Q: What does DFT-PBEsol give for TlInSeTe in Ima2 (+1% biaxial strain in the (010) plane)?
A: The distance from Tl to its farthest first-shell neighbor is 3.525 angstrom and the strain along the (010) plane normal is -0.855 %.

Task: estimate the DFT-PBEsol result for Sr₂CuTl₂O₆ in Cmce (-1.6% uniaxial strain along [010]).
Answer: distance from Tl to its farthest first-shell neighbor 2.103 angstrom and average Poisson strain 0.511 %